First-principles data

Within VASP (PBEsol with hybrid band edges), SiC (polytype 4H, dopant Al, dopant concentration 10^20/cm³, growth temp. 2175 °C, anion share 1) is found to have a base-10 logarithm of the hole concentration per cm³ of 17.61, a log10 of the compensating charge density in cm⁻³ of 17.43 and a supersaturation expressed as a chemical potential difference of -0.262 eV.